According to r2SCAN, orthorhombic LaYNi2Ge4 (space group Amm2, #38) has an energy of formation of -0.8 eV per atom.
According to HSE06, the (100) surface of tetragonal K2MgGeS4 (space group I-42m, #121) (7.6 Å film) has a surface energy of 0.2 J/m².
At the HISS level, α-PbO2-type GeO2 (space group Pbcn) shows a mean electron mass of 0.29 electron masses.
At the r2SCAN+rVV10 level, a neutral Al antisite on the Nb site (Al_Nb) in cubic NbNiCuAl (space group F-43m, #216) (32-atom cell) shows a density of states within about 0.4 eV of the Fermi level of 0.421 states/eV per atom.
At the r2SCAN level, tetragonal VPd (space group P4/mmm, #123) shows a lowest optical phonon at the zone centre (negative if imaginary) of 165.1 cm⁻¹.
According to MS2, Nb4AuSiC2 (space group P-6m2) has a density of states within about 0.4 eV of the Fermi level of 0.474 states/eV per atom.
According to PBEsol, orthorhombic TiCo3Ni5 (space group Imm2, #44) has a density of 8.891 g/cm³, a mean distance to the nearest neighbour of 2.436 Å, a lattice constant a of 3.520 Å, a lattice constant b of 7.398 Å, a lattice constant c of 7.433 Å and a mean distance from Ni to its 12 nearest neighbours of 2.474 Å.
At the HSE06 level, the (010) surface of AgSnMnTe3 (space group P21/m) (8.1 Å film) shows a work function of 5.1 eV.